r²SCAN run on amorphous InGaZnO4 of low density (4.75 g/cm³), O atom (of a hydroxyl; neighbours Ga at 1.88 Å (which has 4 O), In at 2.14 Å (5 O); H at 1.002 Å; 1.0 Å from the defect) at interstitial H (charge -1; as a hydroxyl; nearest metals Ga at 2.4 Å, Zn at 2.7 Å, In at 2.7 Å, In at 2.9 Å and Ga at 2.9 Å) (remark: such values missed their lab check; a learned potential made the glass; it may ionize in a larger cell; metals trap two of the electrons, and in HSE06 such forms are almost never as stable as charge +1) finished: ¹⁷O NMR quadrupolar coupling parameter C_Q = 6.56 MHz, quadrupolar asymmetry parameter η_Q = 0.31